Calculated properties

## Bi3SbTe6, sheet, -1.2% uniaxial strain along a shortest lattice vector
PBE results
ionization potential: 5.25 eV

## GeSb2STe3, isolated sheet
LAK results
remark: doubtful
ionization potential: 5.03 eV

## PbSe, isolated sheet
PBE results
ionization potential: 4.54 eV

## ordered W0.5Mo0.5S2, isolated sheet, under an in-plane biaxial strain of +2%
LDA results
ionization potential: 5.95 eV

## InSe, isolated sheet
optB88-vdW results
ionization potential: 6.21 eV

## SnSe, sheet, +3% biaxial strain in its plane
PBEsol results
ionization potential: 4.61 eV

## Sb2Te3, sheet
PBEsol results
ionization potential: 4.84 eV

## Ge4P2BrCl, isolated sheet, +3% in-plane uniaxial strain perpendicular to the shortest lattice vector
LDA results
remark: doubtful
ionization potential: 5.65 eV

## SbI3, sheet
r2SCAN results
ionization potential: 6.38 eV

## As2S3, isolated sheet, in the As2Se3 lattice
RPBE+D3 results
ionization potential: 5.66 eV

## ZrS2, isolated sheet, uniaxial ε = -0.75% along the shortest lattice translation
LDA results
ionization potential: 6.50 eV

## GeS, isolated sheet, in the GeSe lattice
LDA results
ionization potential: 5.26 eV

## ordered W0.5Mo0.5Se2, isolated sheet, under an in-plane biaxial strain of +0.5%
PBEsol results
ionization potential: 5.27 eV

## SnS2, isolated sheet, under an in-plane biaxial strain of +0.75%
PW91 results
ionization potential: 6.84 eV

## HgGeCl6, sheet
PBE+SOC results
ionization potential: 7.24 eV

## In8Te2Se5S, sheet, -1.5% uniaxial strain in its plane, at right angles to a shortest lattice vector
PBEsol results
ionization potential: 5.85 eV

## Ga2Sb2S3Te2Se, sheet
PBE results
remark: doubtful
ionization potential: 4.66 eV

## GaSe, isolated sheet
r2SCAN+rVV10 results
ionization potential: 6.14 eV

## GeSSe, sheet
revPBE results
ionization potential: 5.79 eV

## GeSb2Se4, sheet
HSE06 results
remark: doubtful
ionization potential: 5.94 eV

## MoTe2, isolated sheet, -1.6% in-plane uniaxial strain perpendicular to the shortest lattice vector
r2SCAN results
ionization potential: 5.04 eV

## In6TeS5, isolated sheet, uniaxial ε = +0.75% along the shortest lattice translation
PBEsol results
remark: doubtful
ionization potential: 6.29 eV

## MoS2, sheet, on the lattice of MoSe2
PBEsol results
ionization potential: 5.73 eV

## BiSbSeTe2, isolated sheet
PBEsol results
remark: doubtful
ionization potential: 5.18 eV